Calculated properties

With r²SCAN on r²SCAN+rVV10 geometries, we obtain for an unsupported 2-cation-layer HfO2 (111) slab cleaved from the monoclinic P21/c phase (each surface carrying 4 added H2O per 49 Å²) (remark: the same calculation in r2SCAN+rVV10 missed its lab check) a surface formation energy (mean of both faces, relative to the crystal and free H2O at 0 K) of -0.2 J/m^2 and an energy of adsorption on the initially bare film, per H2O (negative when energetically favoured) of -1.250 eV.

With PBEsol on r²SCAN+rVV10 geometries, we obtain for a free-standing (-101) film of 7 cation layers cut from monoclinic (P21/c) Hf0.5Zr0.5O2 (Hf and Zr in alternate planes, bare) (remark: not checked against measurements) a surface formation energy (mean of both faces) of 1.4 J/m^2, a relative energy with the bulk monoclinic (P21/c) phase set to zero of 437.8 meV per cation and an absolute vacuum-level difference between the two surfaces of 0.02 eV.

With r²SCAN+rVV10, we obtain for an unsupported 8-cation-layer ZrO2 (110) slab cleaved from the monoclinic P21/c phase (1×2 surface cell, no adsorbates) (remark: not checked against measurements) a surface formation energy (mean of both faces) of 1.7 J/m^2, a relative energy with the bulk monoclinic (P21/c) phase set to zero of 514.1 meV per cation and an absolute vacuum-level difference between the two surfaces of 0.00 eV.